Simulation summary

Formula; Symmetry; Case; Functional; Remark; Result
sphalerite-type CdTe; -; Li_i, atoms exchanged with reservoirs of the pure elements; r2SCAN+rVV10 with HSE06 band edges; "a lower state may be missing; not checked against measurements"; "midgap formation energy -1.21 eV; most stable charge state with the Fermi level at midgap 1 e"
C_O near the a-HfO2/a-InGa3Zn2O8 interface; -; 1.9 Å into the a-InGa3Zn2O8 from interface 1; r2SCAN; "one site in one model; one charge is only metastable; the glass itself may hold the carrier; includes a wider rearrangement of the stack; the same calculation in HSE06 missed its lab check"; "thermodynamic transition level ε(+4/+2) relative to the valence band maximum of amorphous InGa3Zn2O8 2.34 eV; thermodynamic transition level ε(+2/-2) relative to the valence band maximum of amorphous InGa3Zn2O8 2.70 eV; thermodynamic transition level ε(-1/-2) relative to the valence band maximum of amorphous InGa3Zn2O8 2.02 eV"
CuAu-I ordered InGaAs2; P-4m2; Te on As's site next to a vacancy of In, In and Ga in alternate (001) planes (the real alloy is mostly random), charge -2, atom: As with 2 Ga at 2.45 to 2.46 Å and 1 In at 2.61 Å, 2.2 Å from the defect; r2SCAN; -; "QTAIM atomic charge of As in the ground state -0.53 e; change in As Bader charge relative to the perfect crystal 0.16 e"
amorphous In-Ga-Zn oxide (In:Ga:Zn = 3:2:1); -; "O atom (bonded to 1 In, 1 Ga and 2 Zn; 3.67 Å from the defect) at interstitial H (charge +1; as a hydroxyl; nearest metals Ga at 2.2 Å, Ga at 2.4 Å, Zn at 2.5 Å, In at 3.0 Å and In at 3.0 Å)"; HSE06 on r2SCAN geometries; "such values missed their lab check; a learned potential made the glass; the sign means little, as η is near 1"; C_Q(¹⁷O) 2.33 MHz
Ru(acac)2(CO)2* → Ru(CH3C(O)CHC(CH2)O)(acac)(CO)2* + H* on Si-modified Ru(0001) (Si coverage 12.6 nm⁻²); -; 1.59 nm² cell, acac: acetylacetonate; r2SCAN+rVV10//rev-vdW-DF2; "the same calculation in rev-vdW-DF2 missed its lab check on clean surfaces' barriers; the layer has a lower arrangement that the search missed; the search may have missed a lower arrangement of the layer; DFT didn't follow the whole path; it binds differently on the clean surface"; change in apparent activation energy relative to the clean surface, both measured from the gas phase 2.82 eV
N2H4 on (211)-oriented iridium with a preadsorbed MeCp density of 1.6 × 10¹⁴ cm⁻²; -; simulation cell of 1.82 nm² in the surface plane; rev-vdW-DF2; -; "nearest-neighbour N_ads–Ir_surf distance 2.15 Å; maximum N–H bond distance in the adsorbate 1.05 Å; adsorbate N–N bond length 1.47 Å"
gas-phase dissociative ionization e⁻ + MoCp(OMe) → Mo(OMe)⁺ + Cp + 2 e⁻; -; -; CCSD(T)//ωB97X-D3(BJ); not checked against measurements; thermochemical reaction threshold ΔE(0 K) 11.49 eV
TiB2; P6/mmm, no. 191; added Ta atom, occupying a Ti site after displacing its Ti atom; r2SCAN; -; "QTAIM atomic charge q(Ta) 1.55 e; atomic magnetic moment of tantalum 0 Bohr magnetons; relaxation volume ΔV_rel 22.0 Å^3; shortest tantalum-boron distance 2.39 Å; shortest tantalum-titanium distance 3.06 Å"
SiH2I2* → SiHI2* + H* over Si-terminated Mo3Si(110) in the presence of 3.7 N(CH3)2 per nm²; -; simulation cell of 1.35 nm² in the surface plane; optB88-vdW//rev-vdW-DF2; "the same calculation in rev-vdW-DF2 missed its lab check on clean surfaces' barriers; the layer rearranges into a higher form than its reference, and a lower one may exist; the search may have missed a lower arrangement of the layer; any barrier to entering the layer is left out"; energy of the activated complex relative to the reactant in the gas phase -1.00 eV
adsorbed CH2CCHC on the silicon-terminated (210) surface of HfSi (indexed with b < c < a); -; -; RPBE//rev-vdW-DF2; the same calculation in rev-vdW-DF2 missed its lab check; ΔE_form (ref. CH4(g) and H2(g)) 5.62 eV
amorphous InGaZnO_x (In/Ga/Zn molar ratio 5/1/3); -; "O atom (bonded to 2 In and 2 Ga; to 1 In and 2 Ga without the defect; 3.65 Å from the defect) at an O vacancy holding two H (charge +2; as one H on metal and a hydroxyl; the missing O was bonded to 2 In and 2 Zn; nearest metals In at 1.9 Å, Zn at 2.1 Å, Zn at 2.2 Å, In at 2.6 Å and Zn at 3.7 Å)"; r2SCAN; "such values missed their lab check; a learned potential made the glass"; "C_Q(¹⁷O) 4.34 MHz; asymmetry parameter of the nuclear quadrupole interaction 0.73"
gaseous AsF4; -; name: arsenic tetrafluoride; binary-encounter-Bethe (BEB) theory on Hartree-Fock orbitals with an ωB97M-V threshold; this method missed its lab check; maximum total ionisation cross section by electron impact 6.23 Å²
MoSi2(110) surface step SiCl3(a) → SiCl2(a) + Cl(a) (tetragonal phase, Mo/Si-terminated); -; -; rev-vdW-DF2; not checked against measurements; reaction energy E_rxn, non-interacting separate adsorbates -0.19 eV
wz-ZnS with a cation-site Ca concentration of 41.7%; -; fully relaxed, single Zn28Ca20S48 SQS; r2SCAN+rVV10; the same calculation in HSE06 missed its lab check; calculated band gap (counting any defect levels) 2.68 eV
gaseous CoF2(OH); -; name: difluoro(hydroxo)cobalt; G0W0@ωB97X-D3(BJ)//ωB97X-D3(BJ); not checked against measurements; "vertical ionization energy from occupied level 13 (counted from the HOMO, degenerate levels as one) 16.2 eV; vertical ionization energy from occupied level 14 (counted from the HOMO, degenerate levels as one) 16.4 eV; vertical ionization energy from occupied level 15 (counted from the HOMO, degenerate levels as one) 17.6 eV; vertical ionization energy from occupied level 16 (counted from the HOMO, degenerate levels as one) 18.1 eV; vertical ionization energy from occupied level 17 (counted from the HOMO, degenerate levels as one) 18.1 eV; vertical ionization energy from occupied level 18 (counted from the HOMO, degenerate levels as one) 18.5 eV"
α-AlF3(11-20); -; reaction AlI* + F* + SiI4(g) → AlI2* + SiFI3(g) at a top Al atom (originally bonded to 5 F), 1.39 nm² cell; ωB97M-V//r2SCAN+rVV10; "not checked against measurements; a state may be metastable"; ligand-uptake reaction energy 0.33 eV